Simulation summary

At the DFT (r2SCAN) level, a Ga atom (neighbours O at 1.89, 1.89, 1.99, 2.04 and 2.06 Å; nearest metal Ga at 2.82 Å; 2.1 Å from the defect) at an O vacancy holding one H (charge 0; as H on metal; the missing O was bonded to 2 Ga and 2 Zn; nearest metals Ga at 1.9 Å, Zn at 2.1 Å, Ga at 2.1 Å, Zn at 3.2 Å and Ga at 3.2 Å) in a-GaZnO (Ga:Zn = 2:1) (remark: a learned potential made the glass; this form is never the stable one in HSE06) shows a s contribution to the local spin moment in the PAW sphere of 0.004 electrons, a p-projected spin density integrated over the atomic PAW sphere of 0.004 electrons and a d-projected spin population within the atomic PAW sphere of 0.002 electrons. At the DFT (r2SCAN) level, a Ga atom (neighbours O at 1.82, 1.84, 1.86 and 1.89 Å; nearest metal Ga at 3.07 Å; 4.44 Å from the defect) at an O vacancy (charge +1; the missing O was bonded to 1 In and 2 Ga; nearest metals Ga at 1.7 Å, In at 1.8 Å, Ga at 2.8 Å, Zn at 3.3 Å and Ga at 3.4 Å) in amorphous oxide with a metal composition of In:Ga:Zn = 1:2:1 (remark: a learned potential made the glass; this form is never the stable one in HSE06) shows a s contribution to the local spin moment in the PAW sphere of 0.002 electrons, a p-projected spin density integrated over the atomic PAW sphere of 0.002 electrons and a d-projected spin population within the atomic PAW sphere of 0.001 electrons. At the LAK on r2SCAN geometries level, an O atom (neighbours Ga at 1.78 Å (which has 4 O), Zn at 1.92 Å (4 O), Zn at 1.94 Å (3 O); 2.42 Å from the defect) at an O vacancy holding two H (charge +1; as two H on metals; the missing O was bonded to 1 In and 3 Zn; nearest metals Zn at 1.8 Å, In at 2.0 Å, Zn at 2.1 Å, Zn at 3.0 Å and Zn at 3.1 Å) in a-InGaZnO4 at a low density of 4.75 g/cm³ (remark: a learned potential made the glass; the structure isn't a minimum in HSE06; this form is never the stable one in HSE06) shows a s contribution to the local spin moment in the PAW sphere of 0.004 electrons and a p-projected spin density integrated over the atomic PAW sphere of 0.115 electrons. At the LAK on r2SCAN geometries level, an In atom (neighbours O at 2.10, 2.11, 2.12, 2.14 and 2.18 Å; nearest metal Zn at 2.96 Å; 4.4 Å from the defect) at an O vacancy (charge +1; the missing O was bonded to 1 In and 3 Zn; nearest metals Zn at 1.8 Å, In at 2.0 Å, Zn at 2.5 Å, Zn at 2.8 Å and Zn at 3.7 Å) in amorphous oxide with a metal composition of In:Ga:Zn = 5:1:6 (remark: a learned potential made the glass; it may ionize in a larger cell; this form is never the stable one in HSE06) shows a s contribution to the local spin moment in the PAW sphere of 0.001 electrons, a p-projected spin density integrated over the atomic PAW sphere of 0.000 electrons and a d-projected spin population within the atomic PAW sphere of 0.000 electrons. At the DFT (r2SCAN) level, an In atom (neighbours O at 2.04, 2.06, 2.07 and 2.07 Å; nearest metal Ga at 3.27 Å; 5.02 Å from the defect) at an O vacancy (charge +1; the missing O was bonded to 1 In, 1 Ga and 1 Zn; nearest metals Ga at 1.9 Å, Zn at 2.5 Å, In at 2.6 Å, In at 3.1 Å and Ga at 3.4 Å) in amorphous oxide with a metal composition of In:Ga:Zn = 3:2:1 (remark: a learned potential made the glass; it may ionize in a larger cell; this form is never the stable one in HSE06) shows a s contribution to the local spin moment in the PAW sphere of 0.006 electrons, a p-projected spin density integrated over the atomic PAW sphere of 0.002 electrons and a d-projected spin population within the atomic PAW sphere of 0.001 electrons. According to DFT (r2SCAN), a Ga atom (neighbours O at 1.87, 1.87, 1.89 and 1.92 Å; nearest metal Ga at 2.90 Å; 3.04 Å from the defect) at an O vacancy holding one H (charge 0; as H on metal; the missing O was bonded to 3 Ga; nearest metals Ga at 1.9 Å, Ga at 2.0 Å, Ga at 3.0 Å, Ga at 3.0 Å and Ga at 3.0 Å) in Ga2O3 in the amorphous phase (remark: a learned potential made the glass; this form is never the stable one in HSE06) has a s contribution to the local spin moment in the PAW sphere of 0.002 electrons, a p-projected spin density integrated over the atomic PAW sphere of -0.001 electrons and a d-projected spin population within the atomic PAW sphere of 0.001 electrons. According to HSE06 on r2SCAN geometries, an H atom (neighbours Ga at 1.57 Å (which has 3 O), In at 2.10 Å (5 O); nearest O at 2.56 and 2.56 Å) at an O vacancy holding one H (charge 0; as H on metal; the missing O was bonded to 1 In and 2 Ga; nearest metals Ga at 1.8 Å, In at 2.1 Å, Ga at 2.7 Å, Ga at 3.5 Å and Ga at 3.6 Å) in a-InGaO (In:Ga = 1:5) (remark: a learned potential made the glass; it may ionize in a larger cell; this form is never the stable one in HSE06) has a s contribution to the local spin moment in the PAW sphere of 0.003 electrons. At the DFT (r2SCAN) level, an In atom (neighbours O at 2.09, 2.13, 2.15, 2.20 and 2.22 Å; nearest metal Zn at 2.95 Å; 4.9 Å from the defect) at an O vacancy (charge +1; the missing O was bonded to 2 In and 2 Zn; nearest metals In at 2.0 Å, Zn at 2.1 Å, In at 2.2 Å, Zn at 2.9 Å and Zn at 3.5 Å) in amorphous In-Zn oxide (In:Zn = 1:2) (remark: a learned potential made the glass; it may ionize in a larger cell; this form is never the stable one in HSE06) shows a s contribution to the local spin moment in the PAW sphere of 0.004 electrons, a p-projected spin density integrated over the atomic PAW sphere of 0.001 electrons and a d-projected spin population within the atomic PAW sphere of 0.000 electrons. According to LAK on r2SCAN geometries, an O atom (neighbours Zn at 1.99 Å (which has 4 O), In at 2.17 Å (5 O), In at 2.17 Å (6 O), In at 2.22 Å (4 O); 2.69 Å from the defect) at an O vacancy holding one H (charge 0; as H on metal; the missing O was bonded to 3 In and 1 Zn; nearest metals In at 2.0 Å, In at 2.1 Å, Zn at 2.4 Å, Zn at 3.2 Å and Zn at 3.2 Å) in amorphous oxide with a metal composition of In:Ga:Zn = 2:1:3 (remark: a learned potential made the glass; it may ionize in a larger cell; this form is never the stable one in HSE06) has a s contribution to the local spin moment in the PAW sphere of 0.010 electrons and a p-projected spin density integrated over the atomic PAW sphere of 0.062 electrons. At the HSE06 on r2SCAN geometries level, a Ga atom (neighbours O at 1.82, 1.87 and 1.89 Å; nearest metal Ga at 2.83 Å; 1.71 Å from the defect) with the most spin in its sphere at an O vacancy (charge +1; the missing O was bonded to 3 Ga and 1 Zn; nearest metals Ga at 1.7 Å, Ga at 2.1 Å, Ga at 2.1 Å, Zn at 2.7 Å and Ga at 3.5 Å) in a-GaZnO (Ga:Zn = 5:1) (remark: a learned potential made the glass; this form is never the stable one in HSE06) shows a s contribution to the local spin moment in the PAW sphere of 0.084 electrons, a p-projected spin density integrated over the atomic PAW sphere of 0.103 electrons and a d-projected spin population within the atomic PAW sphere of 0.014 electrons. At the LAK on r2SCAN geometries level, an O atom (neighbours Ga at 1.88 Å (which has 4 O), In at 2.08 Å (6 O), In at 2.16 Å (5 O); 3.24 Å from the defect) at an O vacancy holding two H (charge +1; as H2; the missing O was bonded to 1 In, 2 Ga and 1 Zn; nearest metals Ga at 2.1 Å, Ga at 2.3 Å, In at 2.4 Å, Zn at 2.8 Å and Ga at 3.4 Å) in amorphous oxide with a metal composition of In:Ga:Zn = 2:3:1 (remark: a learned potential made the glass; this form is never the stable one in HSE06) shows a s contribution to the local spin moment in the PAW sphere of 0.011 electrons and a p-projected spin density integrated over the atomic PAW sphere of 0.044 electrons. According to HSE06 on r2SCAN geometries, an O atom (neighbours Ga at 1.83 Å (which has 3 O), Ga at 1.84 Å (4 O), Zn at 2.00 Å (4 O); 3.09 Å from the defect) at an O vacancy (charge +1; the missing O was bonded to 2 Ga and 1 Zn; nearest metals Ga at 1.8 Å, Ga at 1.9 Å, Zn at 2.6 Å, Ga at 3.5 Å and Ga at 3.8 Å) in a-GaZnO (Ga:Zn = 1:1) (remark: a learned potential made the glass; this form is never the stable one in HSE06) has a s contribution to the local spin moment in the PAW sphere of 0.003 electrons and a p-projected spin density integrated over the atomic PAW sphere of 0.039 electrons. According to HSE06 on r2SCAN geometries, a Ga atom (neighbours O at 1.80, 1.81, 1.84 and 1.93 Å; nearest metal Zn at 3.07 Å; 4.36 Å from the defect) at an O vacancy (charge +1; the missing O was bonded to 2 Ga and 1 Zn; nearest metals Ga at 1.7 Å, Ga at 2.2 Å, Ga at 3.1 Å, Zn at 3.3 Å and Zn at 3.4 Å) in amorphous In-Ga-Zn oxide (In:Ga:Zn = 1:1:2) (remark: a learned potential made the glass; this form is never the stable one in HSE06) has a s contribution to the local spin moment in the PAW sphere of 0.005 electrons, a p-projected spin density integrated over the atomic PAW sphere of 0.005 electrons and a d-projected spin population within the atomic PAW sphere of 0.002 electrons. At the HSE06 on r2SCAN geometries level, a Zn atom (neighbours O at 1.97, 2.02, 2.03 and 2.05 Å; H at 1.71 Å; nearest metal Zn at 2.79 Å; 1.71 Å from the defect) at interstitial H (charge 0; as H on metal; nearest metals Zn at 1.7 Å, Zn at 2.1 Å, Zn at 2.5 Å, Zn at 2.8 Å and Zn at 3.1 Å) in a-InZnO (In:Zn = 1:3) (remark: a learned potential made the glass; the structure isn't a minimum in HSE06; this form is never the stable one in HSE06) shows a s contribution to the local spin moment in the PAW sphere of -0.008 electrons, a p-projected spin density integrated over the atomic PAW sphere of 0.005 electrons and a d-projected spin population within the atomic PAW sphere of 0.087 electrons. According to LAK on r2SCAN geometries, an O atom (neighbours Ga at 1.83 Å (which has 3 O), Zn at 1.93 Å (4 O), Zn at 1.96 Å (4 O); 2.92 Å from the defect) at an O vacancy (charge +1; the missing O was bonded to 1 Ga and 3 Zn; nearest metals Ga at 2.0 Å, Zn at 2.2 Å, Zn at 2.3 Å, Zn at 2.7 Å and Zn at 3.3 Å) in a-GaZnO (Ga:Zn = 1:2) (remark: a learned potential made the glass; this form is never the stable one in HSE06) has a s contribution to the local spin moment in the PAW sphere of 0.007 electrons and a p-projected spin density integrated over the atomic PAW sphere of 0.081 electrons. At the HSE06 on r2SCAN geometries level, an In atom (neighbours O at 2.04, 2.10, 2.11 and 2.18 Å; nearest metal Zn at 2.92 Å; 2.57 Å from the defect) at an O vacancy (charge +1; the missing O was bonded to 3 In and 1 Zn; nearest metals In at 2.1 Å, Zn at 2.2 Å, In at 2.2 Å, In at 2.6 Å and Ga at 3.3 Å) in amorphous oxide with a metal composition of In:Ga:Zn = 2:1:1 (remark: a learned potential made the glass; it may ionize in a larger cell; this form is never the stable one in HSE06) shows a s contribution to the local spin moment in the PAW sphere of 0.009 electrons, a p-projected spin density integrated over the atomic PAW sphere of 0.002 electrons and a d-projected spin population within the atomic PAW sphere of 0.000 electrons.